{"formula": "rearranged form of amorphous SiO2 with F", "case": "one impact of a neutral 25 eV Ar atom, incident along the normal, aimed at a point 0.1 Å from the highest Si atom, on a line that passes 0.89 Å from F 0.8 Å above the top and 0.10 Å from Si 0.4 Å below the top, slab at 0 K", "xc": "r2SCAN molecular dynamics", "remark": "one trajectory, not a mean; a learned potential made the glass", "maximum depth d_max of Ar below the topmost host atom (negative above it) [angstrom]": -0.96, "smallest projectile–F internuclear distance during the collision [angstrom]": 1.67, "smallest projectile–O internuclear distance during the collision [angstrom]": 1.95, "smallest projectile–Si internuclear distance during the collision [angstrom]": 1.80, "highest recoil energy among the slab's oxygen atoms [eV]": 3.78, "highest recoil energy among the slab's silicon atoms [eV]": 1.47}
{"formula": "F-Si(100)(2×1) with one Si-F bond on each dimer atom", "case": "one impact of a neutral 50 eV Ar atom, incident at 55° from the normal, on a line that passes 1.84 Å from F 1.5 Å above the top and 1.23 Å from F 1.5 Å above the top, slab at 0 K", "xc": "r2SCAN molecular dynamics", "remark": "one trajectory, not a mean", "maximum depth d_max of Ar below the topmost host atom (negative above it) [angstrom]": 0.97, "smallest projectile–F internuclear distance during the collision [angstrom]": 1.56, "smallest projectile–Si internuclear distance during the collision [angstrom]": 1.59, "highest recoil energy among the slab's silicon atoms [eV]": 7.18, "highest recoil energy among the slab's fluorine atoms [eV]": 11.97}
{"formula": "β-Si3N4(0001) with 6.0 OH and 6.0 NH per nm²", "case": "one impact of a neutral 50 eV Ar atom, incident along the normal, on a line that passes 1.51 Å from H 1.1 Å above the top and 0.44 Å from H 0.5 Å above the top, slab at 0 K", "xc": "r2SCAN molecular dynamics", "remark": "one trajectory, not a mean", "maximum depth d_max of Ar below the topmost host atom (negative above it) [angstrom]": 0.59, "smallest projectile–H internuclear distance during the collision [angstrom]": 1.21, "smallest projectile–N internuclear distance during the collision [angstrom]": 1.54, "smallest projectile–O internuclear distance during the collision [angstrom]": 2.39, "smallest projectile–Si internuclear distance during the collision [angstrom]": 1.95, "highest recoil energy among the slab's silicon atoms [eV]": 6.07}
{"formula": "bare Ru(0001)", "case": "one impact of a neutral 25 eV Ar atom, incident along the normal, on a line that passes 1.49 Å from Ru at the top and 1.54 Å from Ru at the top, slab at 0 K", "xc": "r2SCAN molecular dynamics", "remark": "one trajectory, not a mean", "maximum depth d_max of Ar below the topmost host atom (negative above it) [angstrom]": -0.38, "smallest projectile–Ru internuclear distance during the collision [angstrom]": 1.73, "highest recoil energy among the slab's ruthenium atoms [eV]": 4.52}
{"formula": "Ge(100)-(2×1), with one Cl on each dimer atom", "case": "one impact of a neutral 25 eV Ar atom, incident along the normal, aimed at a point 0.1 Å from the highest atom, which is Cl, on a line that passes 0.10 Å from Cl 2.0 Å above the top and 0.69 Å from Ge at the top, slab at 0 K", "xc": "r2SCAN molecular dynamics", "remark": "one trajectory, not a mean", "maximum depth d_max of Ar below the topmost host atom (negative above it) [angstrom]": -3.17, "smallest projectile–Cl internuclear distance during the collision [angstrom]": 1.57, "highest recoil energy among the slab's germanium atoms [eV]": 11.92, "highest recoil energy among the slab's chlorine atoms [eV]": 11.13}
{"formula": "adsorbate-free MgO(100)", "case": "one impact of a neutral 50 eV Ar atom, incident along the normal, on a line that passes 1.09 Å from O at the top and 1.11 Å from Mg at the top, slab at 0 K", "xc": "r2SCAN molecular dynamics", "remark": "one trajectory, not a mean", "maximum depth d_max of Ar below the topmost host atom (negative above it) [angstrom]": 1.10, "smallest projectile–Mg internuclear distance during the collision [angstrom]": 1.52, "smallest projectile–O internuclear distance during the collision [angstrom]": 1.60}
{"formula": "Mo(110) + 0.5 ML O (3-fold hollow, 2×1)", "case": "one impact of a neutral 50 eV Ar atom, incident along the normal, on a line that passes 0.97 Å from Mo 0.1 Å below the top and 1.70 Å from Mo at the top, slab at 0 K", "xc": "RPBE molecular dynamics", "remark": "not checked against measurements; one trajectory, not a mean", "maximum depth d_max of Ar below the topmost host atom (negative above it) [angstrom]": -0.35, "greatest recoil energy of any of the slab's atoms [eV]": 14.42}